Calculated properties

formula, space group, system, experimental value, functional, remark, surface energy γ [J m⁻²]
(11-20)-oriented w-BN surface, "P6_3mc, #186", 7.7 Å thick film, -, SCAN, doubtful: it includes the strain energy of another functional's geometry, 2.40
(11-20)-oriented HgTiN2 surface, "P3m1, #156", 3.4 Å thick film, -, AM05, -, 1.16
(11-20)-oriented In2CS surface, "R3m, #160", 5.8 Å thick film, -, MACE-MPA-0 (machine-learned potential), -, 0.62
rutile (TiO2), -, "(001) surface plane, 5.9 Å thick film", "TiO2 (rutile, P42/mnm): mean surface energy 2.2 J/m² (anhydrous surface)", GGA-PBEsol, -, 1.12
(110)-oriented MgTaN2 surface, "P4/mmm, #123", 6.5 Å thick film, -, GGA-PBEsol, -, 1.39
(100)-oriented CdZn4Se5 surface, "I-4m2, #119", 4.1 Å thick film, -, GGA-PBEsol, doubtful: it includes the strain energy of another functional's geometry, 0.38
hawleyite (CdS), -, "(110) surface plane, 4.2 Å thick film", -, PET-MAD-S 1.6+D3(BJ) (machine-learned potential), -, 0.50
CaGa2As2, R-3m, "(11-20) surface, 4.0 Å film", -, GGA-PBE, -, 0.55